| compound | space group | functional | mixing enthalpy with respect to Ibam K2ZnSe2 and Ibam Rb2ZnSe2 [meV per atom] |
|---|---|---|---|
| potassium rubidium zinc selenide (KRb3Zn2Se4) | No. 8 | r²SCAN0+SOC | 2.776 |